Computed values

- Zr₂Nb₂CN (P2/m, no. 10), in the Zr₂Mo₂CN lattice: SG4 density of states within about 0.2 eV of the Fermi energy 0.600 states/eV per atom
- Li₂MgSnSe₄ (I-4, no. 82): HSE06 (remark: without LO-TO splitting) ω_max(Γ) 335 1/cm
- AlB₂ (P6/mmm, no. 191): PBEsol cell volume per atom 8.5 Å3/atom
- BiSbS₂Te (P2/m, no. 10): PET-OMAD-S+D3(BJ) (machine-learned potential) Hill shear modulus 22.59 GPa, VRH Young's modulus 58.14 GPa, highest Gamma-point phonon wavenumber of the calculated cell 258.0 1/cm, Poisson's ratio ν_H in the Hill approximation 0.287
- CuTi₂As₃ (P-4m2, no. 115), in the CuHf₂As₃ lattice: PBEsol calculated bandgap 0.00 eV
- ordered ZnS₀.₂₅Te₀.₇₅ (Pmm2, no. 25): PBEsol (remark: without LO-TO splitting) ω_max(Γ) 287 1/cm
- Hf₂RuAu (Fm-3m, no. 225): LDA softest optical mode frequency at q = 0 (negative if unstable) 73.57 1/cm
- Nb₄MoN₅ (Amm2, no. 38): MACE-MPA-0 (machine-learned potential) cell volume per atom 10.7 Å3/atom
- SrAgIn₂Ge (I4mm, no. 107): r²SCAN ρ × λ parallel to the c axis 93.02 10⁻¹⁶ Ω m²
- CrMn₂Ru (Fm-3m, no. 225): OFR2 (remark: doubtful) magnetic moment per atom 1.02 μ_B/atom
- RbFeS₂ (C2/c, no. 15): GAM E_f -0.70 eV atom⁻¹
- Rb₂CaCl₂I₂ (I4/mmm, no. 139), +2% (001) biaxial strain: LDA cell volume per atom 35.6 Å3/atom